Calculated properties

Calculations on a surface O atom (bonded to Si, and to Si of the adsorbate; 0.3 Å below the adsorbate-free surface's top heavy atom; one of 2 alike) beside the adsorbed product of the step O-H* + O-SiF3* → (O)2SiF2* + HF (earlier: SiF4 binds at O-H and loses F as HF) on am-SiO₂ with a surface OH concentration of 4.1 per nm² (surface concentration Γ = 0.69 nm⁻²) with r2SCAN ΔSCF on r2SCAN+rVV10 geometries (remark: its lab check passed, but had no case like this; one small patch, and a learned potential made the glass; the surface is metastable, as it has a lower form; the product may have lower forms) yield an EB(O 1s) (adsorbate-free surface E_vac = 0, calibrated to one experimental line) of 538.89 eV, an O 1s CLS relative to the substrate component of 0.68 eV, an O 1s core-level shift excluding final-state screening, relative to the same line of the substrate of 0.31 eV and a final-state contribution to the O 1s core-level shift relative to the substrate peak of 0.37 eV.
With HSE06 ΔSCF on r2SCAN+rVV10 geometries, we obtain for a surface O atom (bonded to 2 Hf; level with the adsorbate-free surface's top heavy atom) beside reacted Cl2 (split into Cl (on Hf) and Cl (on O)) on bare monoclinic HfO2(001) (coverage 0.95 per nm²) (remark: its lab check passed, but had no case like this; the surface is metastable, as it has a lower form; other products may be lower) an EB(O 1s) (adsorbate-free surface E_vac = 0, calibrated to one experimental line) of 534.99 eV and an O 1s CLS relative to the substrate component of -1.05 eV.
Calculations on an O atom (in C5H7O2; bonded to C, and to Al of the surface; one of 2 alike) of reacted acetylacetone (enol) (split into C5H7O2 (on Al) and H (on O)) on bare a-Al₂O₃ (surface concentration Γ = 0.90 nm⁻²) with PBEsol ΔSCF on r2SCAN+rVV10 geometries (remark: one small patch, and a learned potential made the glass; other products may be lower) yield an EB(O 1s) (adsorbate-free surface E_vac = 0, calibrated to one experimental line) of 538.26 eV and an O 1s CLS relative to the substrate component of 1.37 eV.